DFT results

Task: estimate the MACE-MPA-0+D3(BJ) (machine-learned potential) result for tetragonal Ac2 Br1 Cl1 O2 in P4mm.
Answer: energy of mixing from AcOCl and AcOBr in the P4/nmm structure 6.503 meV/atom